DFT results

formula & system & functional & remark & stiffness coefficient C44 [GPa] & stiffness coefficient C55 [GPa] & stiffness coefficient C66 [GPa] \\
\hline
Pca2₁ HfO$_{2}$ with 6.25% Ce on the cation sites & (001) film at +2% biaxial strain, one quasi-random Hf30Ce2O64 cell, single domain, axis 1 the long one and 3 along the polarization as counted from fluorite & r2SCAN+rVV10 & not checked against measurements & 90 & 73 & 110 \\